Computed values

formula & functional & remark & 0 K thermochemical threshold energy [eV] \\
\hline
gas-phase ion-pair formation e⁻ + SnMe3Cl → SnMe3⁺ + Cl⁻ + e⁻ & PBE0-D3(BJ)//ωB97X-D3(BJ) & not checked against measurements & 7.00 \\
dissociation of an isolated ZrClI molecule into ZrCl and I⁻ upon capture of a free electron & r²SCAN-D4//ωB97X-D3(BJ) & not checked against measurements; a ground state's spin is unsure & 0.82 \\